DFT results

formula	case	theory	remark	¹⁷⁷Hf A-tensor eigenvalue of smallest magnitude [MHz]	intermediate-magnitude principal value of the ¹⁷⁷Hf hyperfine tensor [MHz]	¹⁷⁷Hf HFC principal value Aii (greatest in magnitude) [MHz]
monoclinic hafnium oxide	Zr(Hf)–Zr(Hf), charge -1, spin 1/2, about C1 symmetry, nucleus: Hf with 7 O at 2.05 to 2.24 Å, 3.43 Å from the atom with the most spin	HSE06	hardly checked against measurements for such a metal; the isotropic part lacks core polarization	14.6	16.4	17.1